Calculated properties

Formula	Space group	Theory	Mass density [g cm⁻³]	Decomposition energy (negative if stable) [meV per atom]	Cohesive energy [eV/atom]
Bi₄Th₃O₁₁I₂	Cm, monoclinic	r2SCAN+rVV10	8.96	58	5.72